r2SCAN run on VCr₂Ge [P4₂/mmc] finished: E_form = -0.13 eV per atom
r2SCAN run on BeZnB₄C₄ [Pm] finished: E_form = -0.02 eV per atom
HSE06 run on Lu₃GaO₆ [Cmc2₁] finished: E_form = -3.24 eV per atom
r2SCAN+U run on Ba₂CoSbO₆ [Fm3̄m], no spin finished: E_form = -2.16 eV per atom
r2SCAN run on LuRh₃Ge₂ [P6/mmm] finished: E_form = -0.80 eV per atom
r2SCAN run on MnHf₃CN₃ [Pm3̄m] finished: E_form = -1.46 eV per atom
r2SCAN run on Be₂(PO₄)F [C2/c] finished: E_form = -2.86 eV per atom
r2SCAN run on Cu2MnGeTe4 [I-4] finished: E_form = -0.22 eV per atom
r2SCAN+rVV10 run on LaI₂Br [P1̄], no spin finished: E_form = -1.92 eV per atom
PBE run on ScBC3 [Pbam] finished: E_form = -0.28 eV per atom
PBE run on TaOsIr [Pnma] finished: E_form = -0.42 eV per atom
r2SCAN run on GdPdP [P6₃/mmc] finished: E_form = -1.35 eV per atom
r2SCAN+U run on NaMnFeF6 [P321] finished: E_form = -2.85 eV per atom
rev-vdW-DF2 run on MgGa₂Te₄ [I4̄2m] finished: E_form = -0.44 eV per atom
HSEsol run on BeB2S4 [I-4] finished: E_form = -0.70 eV per atom
PBE run on Nb₄SiSb₂ [I4/mcm] finished: E_form = -0.46 eV per atom
r2SCAN+U run on CaMoF₆ [P2₁/c] finished: E_form = -3.31 eV per atom
r2SCAN run on Pt₅AuO₈ [P4̄m2] finished: E_form = -0.49 eV per atom
r2SCANh run on La₂ThN₃Cl [R3m] finished: E_form = -1.99 eV per atom
r2SCAN+D4 run on C₄O₂S₄ [P2₁/c] finished: E_form = -0.17 eV per atom
r2SCAN+rVV10 run on K₂MgI₄ [P2₁] finished: E_form = -1.45 eV per atom
r2SCAN+rVV10 run on Ca2SBr2 [P63/mmc] finished: E_form = -2.32 eV per atom
PBE run on Tl₂RaF₄ [I4/mmm] finished: E_form = -2.60 eV per atom
r2SCAN run on Li₃Ni₂FeO₆ [C2/m] finished: E_form = -1.64 eV per atom
r2SCAN+U+rVV10 run on Sr₂VO₃Br [Pmmn] finished: E_form = -2.82 eV per atom
r2SCAN run on TiPdGe [Pnma] finished: E_form = -0.73 eV per atom
r2SCAN+U run on Cs₇V₂I₇Br₄ [C2/m] finished: E_form = -1.57 eV per atom
PBE run on LiBe₂H₅ [Pmc2₁] finished: E_form = -0.11 eV per atom
r2SCAN run on RaIrF₆ [R3̄] finished: E_form = -2.71 eV per atom
r2SCAN+rVV10 run on Hg₃AsS₄Cl [R3m] finished: E_form = -0.29 eV per atom
r2SCAN run on La₁₂Ni₅Sn₂ [Imm2] finished: E_form = -0.35 eV per atom
r2SCAN+rVV10 run on LuWO4Cl [P-1] finished: E_form = -2.83 eV per atom